| Formula | Case | Functional | Remark | Result |
|---|---|---|---|---|
| hydroxyl-covered monoclinic ZrO2(-111) with a bridging OH density of 4.5 × 10¹⁴ cm⁻² | Hf atom (bonded to 4 N, and to 2 O of the surface) of intact adsorbed Hf(NMe2)4, surface coverage 0.75 nm⁻² | PBEsol ΔSCF on r2SCAN+rVV10 geometries | its lab check passed, but had no case like this; its calibration, in a metal, may not carry over; a bond of the surface opens; less sure for a transition metal in a compound | Hf 4f7/2 binding energy (referenced to the vacuum level of the adsorbate-free surface, calibrated to one measured line) 20.14 eV |
| protonolysis reaction Sn(CH3)I3(g) + HI(g) → SnI4(g) + CH4(g) | - | CCSD(T)//ωB97X-D3(BJ) | - | enthalpy of reaction at 298 K -99.9 kJ mol⁻¹ |
| Co/Si-terminated CoSi2(110) with adsorbed CH2CHNCCH2 | - | detailed balance with unit sticking on rev-vdW-DF2 | this method missed its lab check on binding energies; the surface itself rearranges | log10 of the rate constant for desorption in s⁻¹ at 200 °C -10.4; log10 of the rate constant for desorption in s⁻¹ at 300 °C -5.0; log10 of the rate constant for desorption in s⁻¹ at 400 °C -1.2 |
| bimolecular oxidative-addition reaction between Pt(CH3)2(g) and GeH4(g) producing PtH(GeH3)(CH3)2(g) | - | ωB97M-V//ωB97X-D3(BJ) | this method missed its lab check on transition metals' reaction enthalpies; a species has a lower, rearranged form; the bond is only partly broken in the product | enthalpy of reaction at 298 K -76.3 kJ mol⁻¹; molar Gibbs energy change on reaction at 100 °C and a pressure of 1 bar -27.7 kJ mol⁻¹; molar Gibbs energy change on reaction at 200 °C and a pressure of 1 bar -14.2 kJ mol⁻¹; molar Gibbs energy change on reaction at 300 °C and a pressure of 1 bar -0.7 kJ mol⁻¹; molar Gibbs energy change on reaction at 400 °C and a pressure of 1 bar 12.6 kJ mol⁻¹ |